| Formula | Symmetry | Case | Functional | Remark | Result |
|---|---|---|---|---|---|
| ZnCd4Se5 | I-4 | - | r²SCAN | without LO-TO splitting | ω_max(Γ) 201 1/cm |
| ClF | P21/c, No. 14 | P = 3 GPa | HSE06+D3 | - | lowest optical phonon frequency at Γ (imaginary shown as negative) 69.23 1/cm |
| Zn3WN4 | I-42m, No. 121 | - | PET-OMat-S (machine-learned potential) | - | lowest optical phonon frequency at Γ (imaginary shown as negative) 139.0 1/cm |
| Ga2PBi | P3m1, No. 156 | - | HSE | - | density of states within about 0.2 eV of the Fermi energy 0.070 states/eV per atom |